{"compound": "SnGeSi8", "space_group": "Imm2", "system": "+2% [001] uniaxial strain, lateral dimensions fixed", "method": "HSE06", "theoretical bandgap [eV]": 0.84}
{"compound": "MgPb2ZnS4", "space_group": "I-4", "method": "PBEsol", "me* [mₑ]": 0.48}
{"compound": "HfZr2Pt4Ge4", "space_group": "Immm", "system": "in the HfZr2Ni4Ge4 lattice", "method": "r2SCAN+rVV10", "density of states within about 0.4 eV of the Fermi energy [states/eV per atom]": 0.244}
{"compound": "Co5GaC2", "space_group": "Immm", "system": "biaxial ε∥ = -0.5%, (001) plane", "method": "HSE06", "density of states within about 0.4 eV of the Fermi energy [states/eV per atom]": 0.239, "electron spin polarization in an energy window around EF [%]": -0.19, "maximum local spin moment [μ_B]": 1.999}